{"compound": "trigonal Mg₂LaAs₂", "space_group": "P-3m1", "method": "OFR2", "formation energy per atom [eV/atom]": -1.0}